First-principles data

We ran r²SCAN+rVV10 on Y substituting for Hf at the 180° domain wall on (010) in ferroelectric orthorhombic (Pca2_1) HfO2 (with the tetragonal pattern reversed and the polar layers in register, which is locally Pbca, at -2% biaxial strain across the polar axis, charge -1, defect at (0, 0, 0) of the non-polar parent's cell, one defect per 52 Å² of wall) and found that its shortest bond of Y (at its best place at the wall) is 2.14 Å, its Bader charge of Y (at its best place at the wall) is 2.24 e, its shortest bond of Y (in its preferred domain) is 2.13 Å and its Bader charge of Y (in its preferred domain) is 2.24 e.